Computed values

monoclinic CrS
functional: optB86b-vdW
remark: in its own antiferromagnetic order
net magnetic moment μ: 0.00 μB per atom

monoclinic CrP<sub>4</sub> in C2/c
functional: LAK
volume per atom: 16.6 Å³ per atom